Calculated properties

With harmonic transition-state theory on optB88-vdW//rev-vdW-DF2, we obtain for the dissociation step *Si(CH3)2 → *SiCH3 + *CH3 on the (111) facet of Ir (remark: the same calculation in rev-vdW-DF2 missed its lab check on barriers) a log10 of the rate constant of the forward reaction in s⁻¹ at 200 °C of 8.6, a log10 of the rate constant of the forward reaction in s⁻¹ at 300 °C of 9.2, a log10 of the rate constant of the forward reaction in s⁻¹ at 400 °C of 9.6 and a log10(k_rev/s⁻¹) at 300 °C, per site at unit coverages of 5.8.